the wet-etch step in which aqueous HF breaks the Ge-O bond of GeH(GeH$_3$)$_2$-OH (a cluster representing germanium) (associative pathway, 3 additional explicit waters, etchant concentration 1 mol/L) was studied in ωB97M-V/SMD//B3LYP-D4 (remark: this method missed its lab check), where its gas-phase electronic contribution to ΔG‡ at 25 °C equals 32.5 kJ mol⁻¹, its continuum solvation contribution to ΔG‡ at 25 °C equals -20.2 kJ mol⁻¹, its ZPE contribution to ΔG‡ at 25 °C equals -0.5 kJ mol⁻¹, its finite-temperature enthalpy correction to the Gibbs free energy barrier (without ZPVE) at 25 °C equals -1.4 kJ mol⁻¹ and its entropic barrier −TΔS‡ at 25 °C equals 55.1 kJ mol⁻¹.

Within r2SCAN-D4//ωB97X-D3(BJ), the reaction ReOCl$_2$(g) + e⁻ → ReOCl⁻(g) + Cl(g) (remark: not checked against measurements) is found to have an E$_{th}$ (thermochemical, 0 K) of 2.49 eV.

the gas-phase reaction SbH2(NH2) → SbH + NH3 was studied in ωB97M(2)//PBE0-D3(BJ) (remark: not checked against measurements), where its ΔH(298 K) of reaction equals 70.1 kJ mol⁻¹.

perovskite-phase SrTiO$_3$ with 1 indium substituted for titanium and 1 hydrogen interstitial for every 4 formula units (zero-stress geometry in P1, lowest-energy atomic arrangement found, axes chosen so that a$_{pc}$ ≤ b$_{pc}$ ≤ c$_{pc}$) was studied in DFT (PBEsol) (remark: the same calculation in r2SCAN+rVV10 missed its lab check; the cell is polar, so this may be a frozen ferroelectric's response; omits the quantum motion that keeps real SrTiO3 non-polar), where its soft-mode wavenumber along a equals 95 cm^-1, its soft-mode wavenumber along b equals 49 cm^-1, its soft phonon frequency for polarization along c equals 185 cm^-1, its soft-mode dielectric strength normalised to the sum over all polar phonons (E ∥ a) equals 0.22, its fractional soft-mode contribution to ε$_{ion}$ along b equals 0.45 and its relative contribution of the soft mode to the lattice dielectric constant along c equals 0.17.

Within DFT (r2SCAN), Al$_2$O$_3$ (alumina) [R$\bar{3}$c] (α-Al2O3 structure type, compressed along [10$\bar{1}$0] under uniaxial stress conditions) is found to have a transverse strain along [$\bar{1}$2$\bar{1}$0] at 12% compressive strain of 3.2 %, a transverse strain along [$\bar{1}$2$\bar{1}$0] at 14% compressive strain of 3.6 %, a transverse strain along [$\bar{1}$2$\bar{1}$0] at 16% compressive strain of 4.2 % and a transverse strain along [$\bar{1}$2$\bar{1}$0] at 18% compressive strain of 4.5 %.

polar orthorhombic (Pca21) HfO$_2$ with Si on 6.25% of the cation sites ((001) thin film, in-plane biaxial strain -1%, one Hf$_{30}$Si$_2$O$_{64}$ quasirandom supercell, homogeneous ferroelectric switching with the path passing through the tetragonal polymorph) was studied in DFT (PBEsol) (remark: not checked against measurements; the tetragonal structure is distorted), where its polarization reversal barrier equals 52.0 meV per formula unit, its total energy change on polarization reversal with the dopant configuration frozen equals 13.0 meV per formula unit and its ½ΔP on switching, c-axis component equals 47.8 μC cm⁻².

Within r2SCAN+rVV10, the reaction H2S(g) → SH* + H* (dissociative adsorption) at the two atoms of one dimer (bare Si and bare Si) on clean Si(001)-2×1 (2.36 nm² cell) is found to have a difference in zero-point energy between the transition state and the adsorbed state of -0.08 eV, a zero-point energy correction to the transition-state energy relative to the separated reactants of 0.00 eV, a zero-point energy correction to the adsorption energy before reaction of 0.08 eV and a change in zero-point energy from the separated reactants to the product of 0.08 eV.

Within HSE06-D3//r2SCAN+rVV10, BF3 adsorbed on fluorinated wurtzite ZnO(10-10), with 11.9 F per nm² (coverage 0.75 per nm², intact) (remark: not checked against measurements; the surface is metastable, as it has a lower form) is found to have an electronic adsorption energy ΔE$_{ads}$, exothermic negative of -0.98 eV.

Within ωB97M-V without VV10//ωB97X-D3(BJ), gaseous SiH3(SH) (name: (sulfanyl)silane) is found to have an electric dipole moment of 0.97 D.

monoclinic P21/c-phase ZrO$_2$ containing Ce on 12.5% of the cation sites, with the dopants filling one cation plane and then the adjacent one, normal to the polar phase's c axis (relaxed lattice, Zr$_{28}$Ce$_4$O$_{64}$ simulation cell) was studied in r2SCAN+rVV10 (remark: not checked against measurements), where its K$_{VRH}$ equals 144 GPa and its shear modulus (Voigt–Reuss–Hill average) equals 83 GPa.

Within hybrid DFT (HSE06), hydrogen interstitial (H_i) in amorphous Ga-Zn oxide with Ga:Zn = 2:1 (mean over 12 sites with 2 Ga around the hydroxyl's O, Fermi level at the conduction band minimum, against ½H2) (remark: a learned potential made the glass; not checked against measurements) is found to have a formation energy at charge +1 of 0.03 eV.

the reaction CNH* → CN* + H* on Co/Si-terminated CoSi2(110) was studied in optB88-vdW//rev-vdW-DF2 (remark: not checked against measurements), where its surface reaction energy ΔE, each adsorbate in its own cell equals 0.19 eV.

the gas-phase dissociative ionization e⁻ + GaBr3(NHMe2) → GaBr3⁺ + HNMe2 + 2 e⁻ was studied in B2GP-PLYP-D3(BJ)//ωB97X-D3(BJ) (remark: not checked against measurements), where its E$_{th}$ (thermochemical, 0 K) equals 11.96 eV.

Within ωB97M(2)//PBE0-D3(BJ), the gas-phase reaction InH2(OH) → InH + H2O (remark: not checked against measurements) is found to have a one-step enthalpy of the transition state relative to the reactants at 298 K of 193.9 kJ mol⁻¹.

Within transition-state theory on optB88-vdW//r2SCAN+rVV10, the reaction O-H* + Hf(OtBu)4 → O-Hf(OtBu)3* + tBuOH (Hf(OtBu)4 = tetrakis(tert-butoxo)hafnium) at a full inhibitor layer of bis(dimethylamino)dimethylsilane (bound by SiMe2(NMe2)2 + H* → SiC4H12N* + C2H7N; 2.1 per nm²) on amorphous SiO2 with 4.1 OH per nm² (1.45 nm² cell, gas at 10 Pa) (remark: not checked against measurements; crowded by its periodic images; one patch of a glass that a learned potential made; the slab has a lower form; with estimated vibrations) is found to have a common logarithm of the net per-site reaction rate in s⁻¹ at 150 °C, competition from other reactions ignored of -9.6, a common logarithm of the net per-site reaction rate in s⁻¹ at 250 °C, competition from other reactions ignored of -9.0 and a common logarithm of the net per-site reaction rate in s⁻¹ at 350 °C, competition from other reactions ignored of -8.5.

$\mathrm{H_{i}}$ in cubic indium oxide was studied in hybrid DFT (HSE06) (remark: a lower state may be missing), where its most positive thermodynamically stable charge state equals 1 e and its lowest stable charge state q equals 0.00 e.

A Zn atom (neighbours O at 1.96, 1.99, 2.01 and 2.38 Å; H at 1.66 Å; nearest metal Ga at 2.94 Å; 1.66 Å from the defect) at an O vacancy holding one H (charge -1; as H on metal; the missing O was bonded to 2 In and 2 Zn; nearest metals Zn at 2.0 Å, In at 2.3 Å, In at 2.4 Å, Ga at 2.5 Å and Zn at 2.6 Å) in amorphous 3:1:1 indium-gallium-zinc oxide was studied in LAK on r2SCAN geometries (remark: such values missed their lab check; a learned potential made the glass; it may ionize in a larger cell; metals trap two of the electrons, and in HSE06 such forms are almost never as stable as charge +1), where its electric quadrupole interaction constant C_Q(⁶⁷Zn) equals 20.8 MHz and its asymmetry η$_Q$ of the quadrupole coupling tensor equals 0.21.

Ni(Me-amd) adsorbed on Al/Ni-terminated NiAl(110) precovered with 12.8 Al per nm² (0.94 nm² cell, Me-amd: N,N'-dimethylacetamidinate) was studied in optB88-vdW//rev-vdW-DF2 (remark: the same calculation in rev-vdW-DF2 missed its lab check on clean surfaces), where its energy of formation from Ni(s), CH$_4$(g), NH$_3$(g) and H$_2$(g) equals 2.00 eV and its change in adsorption energy relative to the clean surface (positive = weaker binding) equals -1.68 eV.

Within DD-RSH-CAM, $\mathrm{Ca_{Si}}$ in 3C-silicon carbide (remark: a charge may not be stable) is found to have an E(2+/+) - E$_{VBM}$ of 0.31 eV, an E$_{CBM}$ - E(2+/+) of 2.13 eV, an E(+/0) - E$_{VBM}$ of 0.92 eV, an E$_{CBM}$ - E(+/0) of 1.52 eV, an E(0/-) - E$_{VBM}$ of 1.43 eV and an E$_{CBM}$ - E(0/-) of 1.01 eV.

the gas-phase reaction Ge(OiPr)4 + HF → GeF(OiPr)3 + iPrOH was studied in PBE0-D3(BJ), where its magnitude of the imaginary frequency at the transition state equals 361 cm^-1, its r‡(F···H), breaking equals 1.265 Å, its r‡(Ge···O), breaking equals 1.892 Å, its transition-state O-H bond length (bond being formed) equals 1.095 Å and its transition-state Ge-F bond length (bond being formed) equals 2.186 Å.

Within DFT (r2SCAN), the O atom (of those within 4 Å) whose 1s level changes most at an O vacancy holding two H (charge 0) in amorphous Ga2O3 (remark: such values missed their lab check; a learned potential made the glass) is found to have a mean absolute ¹⁷O NQCC (C_Q) of 4 oxygen sites of 5.75 MHz, a lower end of the range of ¹⁷O C_Q magnitudes across 4 sites of 5.13 MHz, an unsigned ¹⁷O QCC (C_Q), max. over 4 sites of 6.49 MHz and a 1σ spread in the magnitude of C_Q(¹⁷O) across 4 sites of 0.58 MHz.

An In atom (neighbours O at 2.02, 2.15, 2.15, 2.23 and 2.37 Å; nearest metal Zn at 2.96 Å; 2.27 Å from the defect) at an O vacancy holding one H (charge 0; as H on metal; the missing O was bonded to 1 In, 1 Ga and 2 Zn; nearest metals In at 1.7 Å, In at 2.2 Å, In at 2.3 Å, Zn at 2.9 Å and Ga at 3.4 Å) in amorphous 4:2:3 indium-gallium-zinc oxide was studied in DFT (r2SCAN) (remark: a learned potential made the glass; this form is never the stable one in HSE06), where its s-projected atomic spin population (PAW sphere) equals 0.019 electrons, its α minus β p-electron population in the atom's PAW sphere equals 0.028 electrons and its d contribution to the atomic spin moment inside the PAW sphere equals 0.010 electrons.

Sc_Al-V_Al pair in Al$_3$Sc (scandium trialuminide) [Pm$\bar{3}$m] was studied in DFT (PBEsol) (remark: the same calculation in r2SCAN missed its lab check on diffusion in compounds), where its migration energy equals 1.03 eV and its activation energy for diffusion (formation + migration), stoichiometric crystal at 300 °C equals 3.95 eV.

an adsorbed O atom on Al$_3$Ta(110) with Al termination (1.4 oxygen atoms per square nanometre, energetically most favourable site) was studied in RPBE on rescaled rev-vdW-DF2 geometries (remark: the same calculation in rev-vdW-DF2 missed its lab check on pure metals), where its ΔE$_{ads}$ for H$_2$O(g) + * → O* + H$_2$(g) (negative if exothermic) equals -1.21 eV.